DFT results

* OH adlayer on the Si-terminated (10-11) surface of hexagonal MoSi2, A = 1.07 nm²: r2SCAN+rVV10//rev-vdW-DF2 (remark: not checked against measurements; the surface itself rearranges; a forced packing, past saturation) mean formation energy per adsorbate (17.8 per nm², against H2O(g) and H2(g)) -0.84 eV
* N on O's site in amorphous Ga2O3, at an O site originally bonded to Ga at 1.84 Å, Ga at 1.84 Å, Ga at 1.91 Å: DFT-HSE06 (remark: a learned potential made the glass; not checked against measurements, and a related check on crystals missed; one site in one model; may include the glass's own relaxation) transition level above valence band (+1/-1) 1.64 eV
* amorphous HfO2 with 6.7 OH/nm², HfCl4 adsorbed on a full inhibitor layer of benzenethiol (bound by PhSH + OH* → C6H5S* + H2O; 4.2 per nm²), A = 1.19 nm², P = 10 Pa: transition-state theory on HSE06-D3(BJ)//r2SCAN+rVV10 (remark: not checked against measurements; one patch of a glass that a learned potential made; with estimated vibrations) log10 of the equilibrium fractional coverage by the intact molecule, ignoring reactions (250 °C) -7.6
* the reaction CHCHCHC* → CHCHCC* + H* on Al/Ir-terminated IrAl(110): harmonic transition-state theory on RPBE//rev-vdW-DF2 log10 of the forward rate constant in s⁻¹ (200 °C) 0.5, log10 of the forward rate constant in s⁻¹ (300 °C) 2.7, log10 of the forward rate constant in s⁻¹ (400 °C) 4.3, log10 of the backward rate constant in s⁻¹ (300 °C, per site at unit coverages) 2.0
* HfCuGa (space group P63/mmc), r2SCAN structure: r2SCAN + Boltzmann transport with a constant mean free path (remark: this method missed its lab check; the lattice has imaginary phonons at 295 K in one or more functionals) apparent carrier density from the size of the mean Hall coefficient at 295 K 2.92 ×10²² cm⁻³, Hall mobility at 295 K per nm of mean free path 2.04 cm²/(V s)
* the gas-phase ion-pair formation e⁻ + Zr(MeCp)2Me → Zr(MeCp)Me⁺ + MeCp⁻ + e⁻: B2GP-PLYP-D3(BJ)//ωB97X-D3(BJ) (remark: not checked against measurements) thermochemical threshold energy at 0 K 8.87 eV
* SiO2-covered Si(111), O atom (bonded to 2 Si at 1.62 to 1.63 Å with an angle of 120°; 2.7 Å from the defect's centre; 5.8 Å into the amorphous SiO2 from the interface) at an O vacancy (charge 0; 5.1 Å into the amorphous SiO2 from the interface) in a stack: PBEsol ΔSCF on HSE06 geometries (remark: atoms' shifts narrowly missed their lab check; one small model of the interface) core-level O 1s binding-energy shift (relative to the same atom without the defect) 0.12 eV, initial-state part of the O 1s shift (relative to the same atom without the defect) 0.22 eV, final-state (screening) part of the O 1s shift (relative to the same atom without the defect) -0.10 eV
* polar orthorhombic (Pca21) Hf0.5Zr0.5O2 with Ti on 6.25% of the cation sites, (111) film, +1% biaxial strain, Hf15Zr15Ti2O64 SQS cell, single domain, axis 1 = long axis, axis 3 ∥ P (fluorite reference): r2SCAN+rVV10 clamped-ion piezoelectric constant e33 0.64 C/m², internal-strain part of the piezoelectric constant e33 -2.62 C/m², clamped-ion elastic constant C33 433 GPa
* the reaction CCN* → C2* + N* on Si-terminated TaSi2(10-12): RPBE//rev-vdW-DF2 (remark: not checked against measurements; the surface itself rearranges) reaction energy (each species adsorbed separately) -0.27 eV
* SiHCl2⁺ formation from gas-phase SiHCl2Br (e⁻ + SiHCl2Br → SiHCl2⁺ + Br + 2e⁻): ωB97M-V//ωB97X-D3(BJ) (remark: not checked against measurements) thermochemical threshold energy at 0 K 11.64 eV
* amorphous InGaZnO4 with 6.9 OH/nm², reaction C4H9S* → C4H8 + S* + H* at a full inhibitor layer of butanethiol (bound by BuSH + OH* → C4H9S* + H2O; 5.2 per nm²), supercell area of 1.16 nm²: r2SCAN+rVV10 (remark: this method missed its lab check on layers' densities and losses; one patch of a glass that a learned potential made; other bonds change too; the slab has a lower form) activation barrier 2.03 eV, reaction energy (to the adsorbed products) 0.37 eV, reaction energy (to the separated products) 0.78 eV, desorption energy of the gaseous product 0.41 eV
* germanium (space group Fd-3m), ordered alloy with Si substituting for 1 of 2 Ge atoms, charge-neutral GeSi cell with F-43m symmetry, under [111] uniaxial tensile stress, remaining stresses zero: DFT-r2SCAN volume change (at 1% tensile strain) 0.7 %, volume change (at 2.5% tensile strain) 1.8 %, volume change (at 5% tensile strain) 3.8 %, volume change (at 7.5% tensile strain) 5.7 %, volume change (at 10% tensile strain) 7.9 %, volume change (at 12.5% tensile strain) 10.0 %
* methylated amorphous SiO2 (a model of SiOCH), with 2.8 Si-CH3 and 1.4 OH per nm², reaction O-H* + CoCp2 → O-Co(C5H5)* + CpH (CoCp2 = bis(cyclopentadienyl)cobalt), 1.45 nm² cell, gas at 10 Pa: transition-state theory on rev-vdW-DF2//r2SCAN+rVV10 (remark: this method missed its lab check on sticking probabilities; a spin crossing wasn't calculated; its electronic state is in doubt; one patch of a glass that a learned potential made; the slab may have a lower form) log10 of the net rate per site in s⁻¹, ignoring competing reactions (150 °C) -11.0, log10 of the net rate per site in s⁻¹, ignoring competing reactions (250 °C) -8.1, log10 of the net rate per site in s⁻¹, ignoring competing reactions (350 °C) -6.1, log10 of the net rate per site in s⁻¹, ignoring competing reactions (450 °C) -4.9
* WF6 adsorbed on bare hexagonal La2O3(0001), molecular adsorption, coverage 0.83 nm⁻²: HSE06-D3//r2SCAN+rVV10 (remark: not checked against measurements; a bond of the surface opens) adsorption energy (negative if bound) -2.89 eV
* gaseous CH3CH2I: PBE0-D3(BJ) dipole moment 2.06 D, HOMO energy -7.22 eV, theoretical HOMO-LUMO gap 6.39 eV, zero-point energy 172.2 kJ/mol, standard entropy at 298 K 294 J/(mol K)
* gaseous Nb(CH3O)I4: ωB97X-D3(BJ) dipole moment 3.71 D
* amorphous In-Zn oxide (In:Zn = 2:1), In atom (bonded to 5 O; to 6 O without the defect; 3.90 Å from the defect) at interstitial H (charge -1; as H on metal; nearest metals In at 1.8 Å, In at 1.9 Å, Zn at 2.9 Å, In at 3.0 Å and Zn at 3.4 Å): LAK on r2SCAN geometries (remark: such values missed their lab check, which had only other elements; a learned potential made the glass; usually not the lowest form at this charge) quadrupole coupling C_Q of ¹¹⁵In 300 MHz
* elemental silicon, H–O complex (H_i–O_i), charge 0, spin 1/2, about Cs symmetry, nucleus: Si with 4 Si at 2.35 to 2.36 Å, 5.68 Å from the atom with the most spin, mean of 2 alike: DFT-HSE06 (remark: this charge is never the stable one; probably depends on the cell's size; the isotropic part lacks core polarization) principal ²⁹Si hyperfine value (smallest in size) -34.2 MHz, principal ²⁹Si hyperfine value (middle in size) -34.8 MHz, principal ²⁹Si hyperfine value (largest in size) -38.5 MHz
* gaseous Al(CF3)Cl2, name: dichloro(trifluoromethyl)aluminium: ωB97M-V//ωB97X-D3(BJ) change in the cation's energy on relaxing from the neutral's geometry -1.27 eV, change in the anion's energy on relaxing from the neutral's geometry -1.40 eV
* Al-substituted rutile TiO2 (12-f.u. supercell, 2 Al_Ti, 1 oxygen vacancy), lowest-energy config. found, stress = 0, SG Pm, ideal rutile axes a ≤ b: r2SCAN+rVV10 (remark: this method missed its lab check; the cell is polar, so this may be a frozen ferroelectric's response; undoped rutile TiO2 comes out much too soft) soft-mode frequency along a 97 cm-1, soft-mode frequency along b 97 cm-1, soft-mode frequency along c 74 cm-1, soft-mode share of the ionic permittivity along a 0.22, soft-mode share of the ionic permittivity along b 0.22, soft-mode share of the ionic permittivity along c 0.37
* CHCCH* on Si-terminated IrSi(011) (setting with b < a < c): optB88-vdW//rev-vdW-DF2 (remark: the same calculation in rev-vdW-DF2 missed its lab check) formation energy (against CH4(g) and H2(g)) 4.26 eV
* isolated Li⁰–Ta⁰ atom pair, spin treatment: unrestricted, state: lowest found: scalar-relativistic CCSD(T) (remark: unlike r2SCAN's) net number of unpaired spins (0.4 Å apart) 0.00, net number of unpaired spins (1.6 Å apart) 0.00
* Al4 C6 Zr3 (space group R-3m), r2SCAN-optimized geometry: PBEsol + Boltzmann transport with a constant mean free path (remark: the same calculation in r2SCAN missed its lab check; a component's sign depends on the scattering that is assumed; may not be converged; so anisotropic that a polycrystal's value can lie far from the mean) ordinary weak-field Hall coefficient at 295 K (negative if electron-like) (field along a) 9.81 ×10⁻¹⁰ m³/C, ordinary weak-field Hall coefficient at 295 K (negative if electron-like) (field along c) 2.38 ×10⁻¹⁰ m³/C, ordinary weak-field Hall coefficient at 295 K (negative if electron-like) (averaged over directions) 7.33 ×10⁻¹⁰ m³/C
* C substituting on the Si site at the (211) twin interface in C11b-type WSi2, one solute per 0.85 nm² of boundary area: RPBE (remark: not checked against measurements) segregation energy from a substitutional site in bulk WSi2 (negative if bound) (most stable site) -1.76 eV